Computed values

PbCd2SeTe2 (space group Cm), (010) surface, 9.0 Å film by PBEsol => electron affinity 3.59 eV
CdI2-type HfS2, iridium at the hafnium position, 1 of 9 replaced by rVV10 (remark: doubtful: the moment doesn't fit the electron count, so bands are partly filled on this k-mesh) => net spin moment of the cell 0.656 μB, largest spin moment on one atom 0.209 μB
IrRu3 (space group P3m1), platinum at the iridium position (site 2 of 3), 11.1% Pt-doped by PBEsol (remark: doubtful: the k-mesh, or the interpolation on it, may be too coarse) => density of states within about 0.4 eV of the Fermi level 0.820 states/eV per atom
Pt2Te3 (space group C2/m) by HSE06 => density of states within about 0.4 eV of the Fermi level 0.243 states/eV per atom
BiLuSr2O6 (space group R-3), tungsten at the bismuth position, 1 of 4 replaced by r2SCAN (remark: doubtful: two programs disagree under PBEsol) => substitution energy -5.00 eV
YFe3Ni2 (space group P6/mmm), neutral Y vacancy, 36-atom cell, from the pure elements by SevenNet-0 (machine-learned potential) => defect formation energy 3.66 eV
ZnTi (space group P4/mmm), (101)-oriented surface, d_slab = 4.5 Å by LDA => density of states within about 0.2 eV of the Fermi level 1.613 states/eV per atom
La2Ni4P3 (space group I-4m2), neutral P vacancy (6-fold site), 36-atom cell, from the pure elements by r2SCAN+SOC (remark: doubtful: it includes the strain energy of another functional's geometry) => defect formation energy 3.46 eV
La8Si5As (space group I-4), neutral arsenic antisite on the silicon site (site 1 of 2), 28-atom simulation cell by r2SCAN => density of states within about 0.4 eV of the Fermi level 0.665 states/eV per atom
Sn2MgAs2 (space group R-3m), (11-20)-oriented surface, d_slab = 6.1 Å by PBEsol => ionization energy 4.22 eV
Au2SnBi (space group Pmmn), (100) surface, 8.8 Å film by HSE06 (remark: doubtful: it includes the strain energy of another functional's geometry) => surface energy 0.61 J/m2
Bi2Te3-type In2Te3 (space group R-3m), Se substituting for In, 1 in 14 by rVV10 => density of states within about 0.4 eV of the Fermi level 0.400 states/eV per atom
TiBaLi2O4 (space group I-42m), neutral titanium antisite on the lithium site, 32-atom simulation cell by HSE06 => theoretical widest gap near the Fermi level 4.026 eV, theoretical gap between filled and empty levels 1.076 eV, net spin moment of the cell 1 μB, largest spin moment on one atom 0.689 μB
Ga2Ru4Sc3Hf3 (space group I4/mmm) by PET-OMAD-S (machine-learned potential) => bulk modulus 139 GPa
Au3AgZn4 (space group R-3m) by PBEsol => volume 15.3 Å³/atom
Cu2MgCaP2 (space group P-3m1), (11-20)-oriented surface, d_slab = 7.9 Å by HSE06 => theoretical band gap 0.90 eV
ordered Ge1.5Si3.5C (space group P3m1), neutral native carbon interstitial, 36-atom simulation cell, with respect to the elemental phases by HSE06 (remark: doubtful: it includes the strain energy of another functional's geometry) => defect formation energy 1.40 eV
YMn2B2 (space group I4/mmm), Ga substituting for B, 1 in 10 by HSE06 (remark: doubtful: the cell isn't fully relaxed) => density of states within about 0.4 eV of the Fermi level 0.319 states/eV per atom, spin polarisation near the Fermi level 36.08 %, net spin moment of the cell 34.14 μB, largest spin moment on one atom 3.627 μB
Na2Tl3Br5 (space group C2/m), (100) surface, 12.7 Å film by PBEsol => surface energy 0.21 J/m2
SnTi4C2P (space group P-6m2), scandium at the titanium position (site 2 of 2), 1 of 16 replaced by HSE06 => substitution energy 0.30 eV
MoSSe (space group Pmma), sheet, 1 layer by PET-OMat-S+D3(BJ) (machine-learned potential) => energy of formation -0.75 eV/atom
MnV2Br6 (space group C2/m), neutral missing bromine atom (next to 1 Mn and 2 V), 27-atom simulation cell by HSEsol (remark: not the ground state) => theoretical widest gap near the Fermi level 1.740 eV, theoretical gap between filled and empty levels 1.740 eV, net spin moment of the cell 34 μB, largest spin moment on one atom 4.676 μB
SnCs2Cl6 (space group P-3m1), (10-10)-oriented surface, d_slab = 6.2 Å by HISS => electron affinity 2.73 eV
1T-TiS2, selenium at the titanium position, 1 of 9 replaced by PET-OMAD-S+D3(BJ) (machine-learned potential) => substitution energy 5.02 eV
ErKTe2 (space group R-3m) by r2SCAN => net moment 0.72 μB/atom
GaInAsSb (space group P1), neutral missing arsenic atom (next to 3 Ga and 1 In), 32-atom simulation cell by HSE06 (remark: doubtful: a label or description may not fit the structure that was computed) => theoretical gap between filled and empty levels 0.000 eV
RbAgO2 (space group C2/c), (100) surface, 9.8 Å film by r2SCAN => ionization energy 5.41 eV
ordered W0.375Mo0.625 (space group Pmm2), chromium at the molybdenum position (site 4 of 5), 20% Cr-doped by HSE06 => density of states within about 0.4 eV of the Fermi level 0.396 states/eV per atom
InCu (space group P4/mmm) by PBEsol => lattice constant a 3.012 Å, lattice constant c 3.686 Å, density 8.859 g/cm³, mean distance to the nearest neighbour 2.816 Å, mean distance from Cu to its 12 nearest neighbours 2.881 Å
La2CaTe3 (space group P-3m1) by PET-OMAD-S (machine-learned potential) => lowest optical phonon at the zone centre (negative if imaginary) 71.01 cm⁻¹
VGa3 (space group I4/mmm) by PET-OMat-S (machine-learned potential) => shear modulus (Hill average) 65.87 GPa, Young's modulus (Hill average) 165.4 GPa, elastic constant C11 193.9 GPa, elastic constant C12 106.2 GPa, elastic constant C13 53.60 GPa, elastic constant C33 203.4 GPa
Ta5Nb6Pd (space group Immm), (001) surface, 20.6 Å film by HSE06 => density of states within about 0.2 eV of the Fermi level 0.801 states/eV per atom